DFT results

Crystal & Space group & System & Functional & Remark & Result \\
\hline
InGaAl2O6 & Cm, no. 8 & +0.75% biaxial strain in the (010) plane & MACE-MPA-0 (machine-learned potential) & - & strain energy E$_{s}$ 1.234 meV atom⁻¹; mean in-plane normal stress in the tension-positive convention 2.325 GPa \\
cubic lanthanum aluminium oxide & Pm$\bar{3}$m & -2% uniaxial strain along [001] & PBE+D3 & - & strain energy E$_{s}$ 4.149 meV atom⁻¹; uniaxial stress (tension positive) -6.127 GPa \\
VMnAs & P4/nmm & +2.25% biaxial strain in the (100) plane, other dimensions held & PET-OMat-S (machine-learned potential) & - & strain energy E$_{s}$ 7.910 meV atom⁻¹; mean in-plane normal stress in the tension-positive convention 3.851 GPa \\
wurtzite zinc monoxide & P6$_{3}$mc & -1% uniaxial strain along [1-100] & SevenNet-l3i5 (machine-learned potential) & - & strain energy E$_{s}$ 0.419 meV atom⁻¹; uniaxial stress (tension positive) -1.077 GPa \\
HfZrW$_{2}$P$_{4}$ & Pmm2 & -1.5% biaxial strain in the (010) plane & CHGNet 0.3.0 (machine-learned potential) & - & strain energy E$_{s}$ 3.667 meV atom⁻¹; mean in-plane normal stress in the tension-positive convention -2.291 GPa \\
ReMoO6 & P4/mmm & +2.4% biaxial strain in the (001) plane & PET-OMat-S (machine-learned potential) & - & strain energy E$_{s}$ 27.37 meV atom⁻¹; mean in-plane normal stress in the tension-positive convention 12.37 GPa \\
Ta$_{3}$NbV$_{2}$N$_{6}$ & P321 & -1.6% biaxial strain in the (0001) plane & PBEsol & - & strain energy E$_{s}$ 12.15 meV atom⁻¹; mean in-plane normal stress in the tension-positive convention -11.43 GPa \\
W$_{3}$AlC$_{2}$ & P6$_{3}$/mmc & +1.5% biaxial strain in the (0001) plane & LDA & doubtful & strain energy E$_{s}$ 7.079 meV atom⁻¹ \\
Al$_{2}$ScN$_{3}$ & P3m1 & +4.5% uniaxial strain along [1-100] & PET-MAD-S 1.6 (machine-learned potential) & - & strain energy E$_{s}$ 16.29 meV atom⁻¹; uniaxial stress (tension positive) 9.901 GPa \\
In2Ga3P4As & Imm2 & -0.8% biaxial strain in the (010) plane & PET-OMat-S+D3(BJ) (machine-learned potential) & - & strain energy E$_{s}$ 1.265 meV atom⁻¹; mean in-plane normal stress in the tension-positive convention -1.144 GPa \\
wurtzite GaN & P63mc & +3% shear strain between [1-100] and [0001] & Stillinger-Weber (force field) & - & strain energy E$_{s}$ 3.128 meV atom⁻¹; τ 2.898 GPa \\
willemite-II trisilicon tetranitride & I$\bar{4}$3d & +3% biaxial strain in the (111) plane & PBE & - & strain energy E$_{s}$ 31.09 meV atom⁻¹; mean in-plane normal stress in the tension-positive convention 16.27 GPa \\
Tl$_{2}$Ga$_{2}$Se$_{3}$Te & P3m1 & -1.2% uniaxial strain along [11-20] & PBE+D3(BJ) & - & strain energy E$_{s}$ 0.476 meV atom⁻¹; uniaxial stress (tension positive) -0.412 GPa \\
hafnium titanate & I$\bar{4}$m2 & +0.8% biaxial strain in the (001) plane & r2SCAN & - & strain energy E$_{s}$ 1.454 meV atom⁻¹; mean in-plane normal stress in the tension-positive convention 2.365 GPa \\
Zr$_{4}$CP$_{4}$ & I4/mmm & +1.5% biaxial strain in the (001) plane, other dimensions held & SevenNet-0 (machine-learned potential) & - & strain energy E$_{s}$ 8.258 meV atom⁻¹; mean in-plane normal stress in the tension-positive convention 3.497 GPa \\
Cd2SSe & P3m1 & +0.5% uniaxial strain along [0001] & Stillinger-Weber (force field) & - & strain energy E$_{s}$ 0.202 meV atom⁻¹; uniaxial stress (tension positive) 0.493 GPa \\